DFT results

When Ca₃GeS in #74 is calculated with HSE06, the computed Eg is 1.0 eV.